According to r²SCAN, W at the Σ27 (115)[1-10] symmetric tilt grain boundary in fcc Cu (one solute atom per 1.00 nm²) (remark: this method missed its lab check) has an E_seg at the most favorable segregation site, relative to a substitutional site in bulk Cu (negative if bound) of -0.42 eV.